First-principles data

crystal & system & functional & remark & onset of the O K-edge absorption (where the cross-section reaches 0.25 Mb) [eV] & centroid of the O K-edge absorption (over 528 to 548 eV) [eV] & peak energy of the O K-edge absorption (1st of 2 peaks) [eV] & peak energy of the O K-edge absorption (2nd of 2 peaks) [eV] \\
\hline
non-crystalline InGaZnO₄ & O atom (neighbours Ga at 1.89 Å (which has 4 O), Zn at 1.96 Å (4 O), Zn at 1.99 Å (4 O), Zn at 2.00 Å (4 O)), defect-free, quenched sample 6, 1 eV broadening, energy scale calibrated to ZnO's measured peak & r2SCAN with half a core hole & such values missed their lab check; a learned potential made the glass & 533.17 & 539.14 & 536.1 & 544.0 \\